DFT results

the reaction CH₃C(C)CH₃* + O* → CH₃C(C)CH₂* + OH* on the Ru(0001) surface was studied in RPBE//rev-vdW-DF2 (remark: not checked against measurements), where its energy of reaction with all species adsorbed separately equals 0.63 eV. Within optB88-vdW//rev-vdW-DF2, the reaction Mo(CH3)F5* + H* → MoF5* + CH4* on Mo(111) (remark: this method puts whole depositions too far uphill) is found to have an energy of reaction with all species adsorbed separately of -0.57 eV.